Calculated properties

SnAuTi₄C₂ [P6̄m2, hexagonal] by r²SCAN -> real part of the dielectric constant at a wavelength of 633 nm 6.2, imaginary permittivity ε″ at 633 nm 20